Mo₂S₂SeTe (C2/m) was studied in r2SCAN+rVV10, where its heat of formation equals -0.78 eV/atom.
Within HSE06, WNiAl (Cmmm) (remark: doubtful: it includes the strain energy of another functional's geometry) is found to have a heat of formation of -0.11 eV/atom.
Within PBEsol, Sc₅Rh₄Sn (P4/mmm) is found to have a heat of formation of -0.92 eV/atom.
Within PBEsol, ScPdP (P6̄2m) is found to have a heat of formation of -1.32 eV/atom.
Within PET-MAD-S 1.6 (machine-learned potential), Zn6InGa8 (R-3) is found to have a heat of formation of 0.08 eV/atom.
Within LDA, Sr₂NbO₄ (I4/mmm) (remark: doubtful: it includes the strain energy of another functional's geometry) is found to have a heat of formation of -3.21 eV/atom.
LaCuAuGe₂ (I4̄m2) was studied in PBEsol, where its heat of formation equals -0.62 eV/atom.
Zn₂GeSi₂O₈ (C2/m) was studied in r2SCAN, where its heat of formation equals -2.18 eV/atom.
Within PET-OMat-S (machine-learned potential), CaLa₂Ni₄Ga₂ (C2/m) is found to have a heat of formation of -0.46 eV/atom.
Zr₄Pt₄Si₃Ge (Pm) was studied in PET-OMat-S (machine-learned potential), where its heat of formation equals -1.13 eV/atom.
Within HSE06, V3S4 (C2/m) (remark: not the ground state; doubtful: it includes the strain energy of another functional's geometry) is found to have a heat of formation of -1.31 eV/atom.
Au₄Ag₃CdIn (Cm) was studied in HSE06, where its heat of formation equals -0.14 eV/atom.